Simulation summary

Crystal; Functional; Result
Mo Σ5(310) GB with O substituting for Mo at the expanded site; r2SCAN; "segregation energy normalised per defect -1.20 eV; grain-boundary free volume 0.829 Å"
oxygen on Co(0001), after 1.6 L of O2 at 300 K; kinetic Monte Carlo on BEEF-vdW (VASP); coverage of adsorbed oxygen 0.30 ML
Ga for Si in the film (site 1, with 2 Ti and 4 Si as neighbours) at a contact of amorphous Ti0.50Si0.50 on Si, sample 6; r2SCAN (our DFT code, unrelaxed, k points: 4); "segregation energy E_seg from the bulk -0.75 eV; ΦBn shift 0.126 eV"
C hopping along O-Si⁴⁺-O at a Si(110)/SiO2 interface, model A (around 8: Si-O-Si 129° and 153°) at +4.0% strain; HSE06 (CP2K, on relaxed structures, mesh: 1, relaxer: hse06); ΔE of the hop -0.250 eV
oxygen on Rh_ML/Os/Ru(0001); r2SCAN (VASP, four layers); "O adatom adsorption energy (1/4 ML) -1.96 eV; surface-normal vibrational wavenumber of O at 1/4 ML 498 1/cm"
As for Si in plane 2 (site 1, with 4 Si as neighbours) at a contact of amorphous Ti0.50Si0.50 on Si, sample 14; r2SCAN (VASP, relaxed); "segregation energy E_seg from the bulk -0.6 eV; ΦBn shift -0.078 eV; dopant-induced volume change 2.49 Å3"
oxygen on Al(111) at -4.8% strain; the mean of r2SCAN and BEEF-vdW; "O adatom adsorption energy (1/4 ML) -4.36 eV; energy of adsorption of additional oxygen from 1/4 up to 1/2 monolayer coverage -4.33 eV; differential O chemisorption energy (1/2 → 1 ML) -4.58 eV; work-function change Δφ at 1/4 monolayer 0.07 eV; energy to exchange the top two layers with adsorbed oxygen 0.00 eV per atom"
fluorine atom jumping along Si⁰–Si³⁺–O at a thick interface between (001) silicon and SiO2 (entry 22 of model H, 2.42 Å Si–Si bond, 142° Si–O–Si angle); HSE06 (CP2K, on relaxed structures, arrangements: 3, mesh: 1); defect formation energy E_form, taking the atom in crystalline silicon as the reference -1.92 eV
phosphorus dopant replacing silicon at film site 1, next to 2 Ti and 4 Si atoms, in sample 6 of an amorphous Ti0.50Si0.50 contact to silicon; HSE06 + spin-orbit coupling; "segregation energy E_seg from the bulk -0.58 eV; ΦBn shift -0.146 eV"
Σ9(221) boundary in molybdenum with its spacious atomic site left vacant; r2SCAN (our DFT code, on a learned potential's structure, mesh ang: 32); "segregation energy normalised per defect -0.566 eV; grain boundary formation energy 3.644 J/m^2"
a Σ9(221) grain boundary in Cu; r2SCAN (our DFT code, on a learned potential's structure, mesh ang: 45); grain boundary formation energy 0.87 J/m^2
a Σ17(410) grain boundary in Mo with O in hole 1 and S for its tight atom; LDA (CP2K, on a learned potential's structure, grid ry: 600, mesh ang: 28, transmission mesh ang: 130); specific resistance 0.994 fΩ m²